{"formula": "Cs₃RbF₈", "sg": "No. 71", "xc": "r²SCAN", "mean interatomic distance between rubidium and its 2 nearest neighbouring atoms [Å]": 2.630}
{"formula": "CsRb₃F₈", "sg": "No. 71", "xc": "r²SCAN", "mean interatomic distance between rubidium and its 2 nearest neighbouring atoms [Å]": 2.674}